According to HSE, the (001) surface plane of plutonium boride PuB12 in Fm-3m (3.7 Å film) has a theoretical band-gap energy of 0.00 eV.
At the HSE level, Gd substituting for La in LaCuO3 in R-3c (1 in 8) (remark: doubtful: it includes the strain energy of another functional's geometry) shows a substitution energy E_sub of -1.55 eV.
According to WC, the ordered GaP0.6As0.4 (100) surface in C2 (17.5 Å film) (remark: doubtful: it includes the strain energy of another functional's geometry) has a surface energy per unit area of 1.11 J m⁻².
According to r²SCAN, the (100) surface plane of AuAg2Sn intermetallic in I-4m2 (4.3 Å film) (remark: doubtful) has a density of states within about 0.2 eV of the Fermi energy of 0.312 states/eV per atom.
According to GGA-PBEsol, Mg4Au3Bi in R-3m has a C33 of 68.92 GPa, a C44 of 16.03 GPa and a Poisson's ratio (Voigt–Reuss–Hill average) of 0.374.
At the r²SCAN level, In2Ga3AlAs6 in P-4m2 shows a theoretical width of the largest electronic gap close to E_F of 0.655 eV and a theoretical energy gap between occupied and unoccupied states of 0.655 eV.
According to PBEsol+SOC, a neutral antimony monovacancy in Zn2ScSbO6 in R3 (40-atom cell) has a total spin magnetic moment of the cell of 4.999 Bohr magnetons, a maximum local spin moment of 0.577 Bohr magnetons and a maximum magnitude of the site-projected orbital moment of 0.009 Bohr magnetons.
At the DD-RSH-CAM level, the tantalum niobium vanadium oxide Ta2NbVO10 in Pm shows a theoretical band-gap energy of 4.92 eV.
According to rev-vdW-DF2, neutral antisite copper on the germanium sublattice (site 1 of 2) in barium copper germanide Ba2CuGe3 in Fmmm (24-atom cell, from the pure elements) has a formation energy of 1.29 eV.
According to MS-B86bl, a lutetium substitutional on yttrium in yttrium rhodium tin silicide Y3Rh9Sn3Si2 in P-62m (1 in 6) (remark: doubtful: it includes the strain energy of another functional's geometry) has a substitution energy E_sub of -0.01 eV.
At the r²SCAN+rVV10 level, RuTlF6 in R-3 shows a maximum local spin moment of 1.817 Bohr magnetons.
At the r²SCAN+D3(BJ)-ATM level, ordered HfTe1.25S0.75 in Cm (remark: doubtful: it includes the strain energy of another functional's geometry) shows a ΔH_f of -1.30 eV per atom.
At the r²SCAN level, ordered Hf1.5Ti0.5Ru in Amm2 shows a volume per atom of 17.6 Å3/atom.
According to WC, SrTe3 in P-421m has a ΔH_f of -0.82 eV per atom.
According to LDA, the (110) surface plane of MgTiIrAl intermetallic in F-43m (4.4 Å film) has a work function Φ of 4.25 eV.
According to GGA-PBEsol, ScGeTaO6 in P42nm has a ΔH_f of -2.71 eV per atom.
At the r²SCAN+SOC level, an oxygen substitutional on nitrogen in antiperovskite InSc3N (1 in 8) shows a density of states within about 0.4 eV of the Fermi energy of 0.493 states/eV per atom.
At the r²SCAN+rVV10 level, the scandium gallium aluminum phosphide ScGaAlP3 in C222 shows an electron effective mass m* of 0.54 mₑ.
According to EV93, the (010) surface plane of barium copper bismuth sulfide Ba2Cu2BiS5 in C2/m (8.1 Å film) has a work function Φ of 4.06 eV.
At the HSE level, GaIn4P4As in Imm2 (remark: doubtful: it includes the strain energy of another functional's geometry) shows a ΔH_f of -0.35 eV per atom.
At the M06-SX level, In7PAs4Sb2 in P1 shows a theoretical width of the largest electronic gap close to E_F of 0.235 eV and a theoretical energy gap between occupied and unoccupied states of 0.235 eV.
According to r²SCAN, the (11-20) surface of SrIr2CuGa4 in R-3m (10.6 Å film) has a mean distance to the closest neighbouring atom of 2.578 Å, a film thickness (nucleus to nucleus) of 8.659 Å and a minimum atomic pair distance r_min of 2.438 Å.
At the HSE level, the (100) surface plane of copper nickel oxide CuNiO2 in C2/m (12.1 Å film) (remark: doubtful) shows a maximum local spin moment of 1.661 Bohr magnetons.
At the GGA-PBEsol level, the MnSr2TeO6 (100) surface in I4/m (8.4 Å film) (remark: not the ground state) shows a maximum local spin moment of 3.053 Bohr magnetons.